GGA-PBE run on BaCsInTe3 [Cmcm, No. 63] finished: magnetic moment = 0.0 μB/atom